Simulation summary

At the r2SCAN level, aluminum sulfide (#9) shows an ε∞ (isotropic average) of 4.518 and a long-wavelength index of refraction (isotropic average) of 2.126.

At the r2SCAN+D3(BJ) level, Rb₂PdH₂ (rubidium palladium hydride) (#139) shows an ε∞ (isotropic average) of 4.624 and a long-wavelength index of refraction (isotropic average) of 2.150.

At the r2SCAN level, Zn₃BeSeTe₃ (#38) shows an ε∞ (isotropic average) of 7.269 and a long-wavelength index of refraction (isotropic average) of 2.696.

According to PBEsol, FrK₂H₃ (francium potassium hydride) (#164) has an ε∞ (isotropic average) of 3.253, a long-wavelength index of refraction (isotropic average) of 1.804 and a birefringence Δn (ne − no) of 0.000.

According to LDA, silica (#182) has an ε∞ (isotropic average) of 2.169, a long-wavelength index of refraction (isotropic average) of 1.473 and a birefringence Δn (ne − no) of 0.005. In the lab, SiO2 (phase not stated) shows an electronic permittivity of 2.3 (from n squared). In the lab, SiO2 (quartz) shows a refractive index of 1.544 (white light). In the lab, SiO2 (quartz, P3121) shows a size of the birefringence of 0.00911 (single crystal, at 589 nm).

According to PBEsol, SnBe₂SiP₄ (#82) (+3% biaxial strain parallel to (001), zero out-of-plane strain) (remark: doubtful) has an ε∞ (isotropic average) of 10.66 and a long-wavelength index of refraction (isotropic average) of 3.265.

According to r2SCAN, Ba₃ZnO₄ (barium zinc oxide) (#65) has an ε∞ (isotropic average) of 4.269 and a long-wavelength index of refraction (isotropic average) of 2.066.

According to PBEsol, Rb2K2OBr2 (I4/mmm) (remark: doubtful) has an ε∞ (isotropic average) of 2.849 and a long-wavelength index of refraction (isotropic average) of 1.688.

At the PBEsol level, ZnMg₃Cd₂S₂Se₄ (#1) shows an ε∞ (isotropic average) of 5.630 and a long-wavelength index of refraction (isotropic average) of 2.373.

According to PBEsol, Pb₂HgS₃ (lead mercury sulfide) (#12) (remark: doubtful) has an ε∞ (isotropic average) of 16.19 and a long-wavelength index of refraction (isotropic average) of 4.024.

At the PBEsol level, Li₃SbSe₂S₂ (#42) shows an ε∞ (isotropic average) of 5.405 and a long-wavelength index of refraction (isotropic average) of 2.325.

At the PBEsol level, Cs2GeCl2I2 (I4/mmm) (on the lattice of Cs2SnCl2I2) (remark: doubtful: two programs disagree under PBEsol) shows an ε∞ (isotropic average) of 4.308 and a long-wavelength index of refraction (isotropic average) of 2.076.